Crystal & System & Method & Remark & Result \\
\hline
MoF adsorbed on the Mo(321) surface & - & r2SCAN+rVV10//rev-vdW-DF2 & the same calculation in rev-vdW-DF2 missed its lab check & formation energy (against Mo(s), HF(g) and H2(g)) -1.25 eV \\
F on O's site in amorphous In-Ga-Zn oxide (In:Ga:Zn = 2:3:1) & at an O site originally bonded to Ga at 1.91 Å, Zn at 1.95 Å, Zn at 1.98 Å, In at 2.20 Å, Fermi level at the conduction band minimum, against ½F2 and ½O2 & r2SCAN & a learned potential made the glass; not checked against measurements; one site in one model; a lower form of another sort isn't counted & formation energy (charge +1) -0.05 eV \\
N occupying the oxygen site in a-InGaZnO4 cooled from the melt at 270 K/ps & O site, pre-defect bonds 1.90/2.04 Å to Ga and 2.12/2.30 Å to In, E_F = E_C, vs. ½N2 and ½O2 & HISS & a learned potential made the glass; not checked against measurements, and a related check on crystals missed; a single hole may be bound too weakly; one site in one model & formation energy (charge 0) 4.99 eV \\
Ru(CH2C(CH)CH2)(CO)3 on Ru(0001) & - & optB88-vdW//rev-vdW-DF2 & the same calculation in rev-vdW-DF2 missed its lab check; a ligand is bound by another atom than usual & formation energy (against Ru(s), CH4(g), H2O(g) and H2(g)) 6.52 eV \\
TiF2 adsorbed on Si-terminated C54-TiSi2(111) precovered with 8.8 Si per nm² & 1.36 nm² cell & optB88-vdW//rev-vdW-DF2 & the same calculation in rev-vdW-DF2 missed its lab check on clean surfaces & formation energy (against Ti(s), HF(g) and H2(g)) -3.92 eV; change in adsorption energy from the clean surface (positive if weaker) -0.22 eV \\
PF2 adsorbed on the (010) surface of NiSi with mixed Ni/Si termination (lattice parameters b < a < c) & - & rev-vdW-DF2 & this method missed its lab check & formation energy (against HF(g), PH3(g) and H2(g)) -1.94 eV \\
missing O atom near the interface of amorphous Al2O3 with amorphous InGaZn4O7 & z = 6.4 Å into a-InGaZn4O7 (z = 0 at interface 1), bonding neighbors: 1 Ga, 1 In, 2 Zn, E_F = 0 at the a-InGaZn4O7 VBM, O2 molecules as chemical potential reference & HISS & one site in one model; not converged with the cell's size; a lower structure may be missing; not checked against measurements & formation energy (charge +2) -1.88 eV \\
Rh(CH3)(CO)2 adsorbed on Rh(111) & - & r2SCAN+rVV10//rev-vdW-DF2 & the same calculation in rev-vdW-DF2 missed its lab check; the slab's lower magnetic state isn't used & formation energy (against Rh(s), CH4(g), H2O(g) and H2(g)) 3.14 eV \\
interstitial O in amorphous In-Ga-Zn oxide (In:Ga:Zn = 2:1:1) & at a site where it rests at charge 0 as a peroxide ion, with O bonded to Ga at 2.09 Å, In at 2.29 Å, and O bonded to In at 2.18 Å, In at 2.19 Å, Fermi level at the conduction band minimum, against ½O2 & r2SCAN & a learned potential made the glass; not checked against measurements, and a related check on crystals missed; a single hole may be bound too weakly; one site in one model & formation energy (charge -1) 0.08 eV \\
atomic oxygen adsorbed on Al-terminated Al3Ti(110) & - & optB88-vdW//rev-vdW-DF2 & the same calculation in rev-vdW-DF2 missed its lab check & formation energy (against H2O(g) and H2(g)) -2.03 eV \\
CN adsorbed on Ir(211) & - & rev-vdW-DF2 & this method missed its lab check & formation energy (against CH4(g), NH3(g) and H2(g)) 1.57 eV \\
N on O's site in amorphous In-Ga-Zn oxide (In:Ga:Zn = 4:1:1) & at an O site originally bonded to Zn at 2.02 Å, In at 2.16 Å, In at 2.16 Å, In at 2.39 Å, Fermi level at the conduction band minimum, against ½N2 and ½O2 & r2SCAN & a learned potential made the glass; not checked against measurements, and a related check on crystals missed; a single hole may be bound too weakly; one site in one model & formation energy (charge 0) 4.65 eV \\
Cu(CF3C(O)CC(CF3)O)(vtms) adsorbed on Al-terminated θ-CuAl2(001) & vtms: vinyltrimethylsilane, SiC5H12 & rev-vdW-DF2 & this method missed its lab check & formation energy (against Cu(s), CH4(g), SiH4(g), H2O(g), HF(g) and H2(g)) 9.99 eV \\
H_i defect in amorphous In-Zn oxide, cation ratio In:Zn = 5:1 & site mean, E_F set to the CBM, μ = ½E(H2) & DD-PBE0 & a learned potential made the glass; not checked against measurements & formation energy (charge +1) -1.02 eV; formation energy (charge -1, counting only the hydride at -1) 1.24 eV \\
amorphous indium zinc oxide (1:2 In:Zn) with one O replaced by F & O site, pre-defect bonds 2.02/2.04 Å to Zn and 2.09/2.16 Å to In, E_F = E_C, vs. ½F2 and ½O2 & r2SCAN & a learned potential made the glass; not checked against measurements; one site in one model & formation energy (charge +1) -1.66 eV \\
CH3O adsorbed on Si-terminated CoSi2(111) & - & RPBE//rev-vdW-DF2 & the same calculation in rev-vdW-DF2 missed its lab check & formation energy (against CH4(g), H2O(g) and H2(g)) 0.92 eV \\